Within transition-state theory on r2SCAN+rVV10, the reaction Ge2H6(g) + H* → GeH3* + GeH4(g) (exchange with a surface group; the molecule's Ge atom gives one of its own H atoms to the leaving group, and takes the surface's) at a surface Si atom on H-terminated Si(001)-(2×1) under +1.5% in-plane strain (lateral cell area of 2.44 nm²) (remark: not checked against measurements) is found to have a log10 of the rate constant of crossing the barrier in s⁻¹ (from the adsorbed state, 800 °C) of 6.4 and a log10 of the rate constant of crossing the barrier in s⁻¹ (from the adsorbed state, 1000 °C) of 7.6. The reaction O-Ru(C5H5)(CO)2* + H2O → O-Ru(OH)(CO)2* + CpH (co-reactant's ligand exchange; following O-H* + RuCpEt(CO)2 → O-Ru(C5H5)(CO)2* + C2H6; the grafted Ru is bonded to one O of the surface) on hydroxylated (101) surface of α-cristobalite SiO2, 4.9 OH nm⁻², all single silanols (lateral cell area of 1.63 nm²) was studied in transition-state theory on r2SCAN+rVV10 (remark: this method missed its lab check on barriers; the products lie above the transition state), where its log10 of the rate constant of crossing the barrier in s⁻¹ (from the adsorbed state, 300 °C) equals -0.7 and its log10 of the rate constant of crossing the barrier in s⁻¹ (from the adsorbed state, 400 °C) equals 1.3. The reaction SiH3CH3(g) → SiH2CH3* + H* (dissociative adsorption; SiH2CH3 goes to the Ge atom and H to the Si atom) at the two atoms of one dimer (bare Si and bare Ge) on 2×1-reconstructed Si(001), otherwise H-terminated (lateral cell area of 2.36 nm²) was studied in transition-state theory on ωB97M-V//r2SCAN+rVV10 with a CCSD(T) cluster correction (remark: r2SCAN+rVV10 missed its lab check on barriers), where its log10 of the rate constant of crossing the barrier in s⁻¹ (from the adsorbed state, 800 °C) equals 10.0 and its log10 of the rate constant of crossing the barrier in s⁻¹ (from the adsorbed state, 1000 °C) equals 10.3.